Simulation summary

compound & space group & functional & bulk modulus [GPa] \\
\hline
Ta$_4$MgC$_2$As & P$\bar{6}$m2 & DFT-PBEsol & 166 \\
SrBaAs & I4/mmm & PET-OMat-S (machine-learned potential) & 25 \\
ZnAl4As4Se & R3m & DFT-HSE06 & 72 \\
InGeTe3 & P21/m & PET-OMat-S (machine-learned potential) & 22 \\
Ca$_8$Bi$_3$SbO$_2$ & Amm2 & MACE-MPA-0 (machine-learned potential) & 44 \\
NaPbLaBr6 & P3 & PET-MAD-S 1.6 (machine-learned potential) & 34 \\
ZrFeCoGa & F$\bar{4}$3m & PET-OMat-S (machine-learned potential) & 161 \\
FeAu & P4/mmm & DFT-HSE06 & 111 \\